Task: estimate the optPBE-vdW result for the Ba₄SbI₅(010) surface [C2/m] (10.1 Å thick) (remark: doubtful: it includes the strain energy of another functional's geometry).
Answer: E_surf 0.4 J/m2

Task: estimate the MEAM (force field) result for the (100) surface of Pt3Ni [I4/mmm] (5.7 Å film).
Answer: E_surf 2.2 J/m2

Task: estimate the HSE06 result for the Mo₃W₅(110) surface [P4/mmm] (4.4 Å thick) (remark: doubtful: it includes the strain energy of another functional's geometry).
Answer: E_surf 3.4 J/m2

Q: What does PET-OMat-S (machine-learned potential) give for the Al₂Rh₃W(101) surface [P4/mmm] (11.0 Å thick)?
A: The E_surf is 2.3 J/m2.

Q: What does vdW-DF3-opt1 give for the NiPt₂Ti₃Ge₃(010) surface [Imm2] (12.3 Å thick) (remark: doubtful: it includes the strain energy of another functional's geometry)?
A: The E_surf is 2.2 J/m2.

Q: What does r2SCAN give for the FeMnBaP₂(100) surface [I-4m2] (7.6 Å thick)?
A: The E_surf is 0.9 J/m2.

Q: What does PBEsol give for the (100) surface of TaVMo [P4/nmm] (4.7 Å film)?
A: The E_surf is 3.2 J/m2.

Q: What does r2SCAN give for the (111) surface of Ti2Rh6B [Fm-3m] (18.0 Å film)?
A: The E_surf is 2.5 J/m2.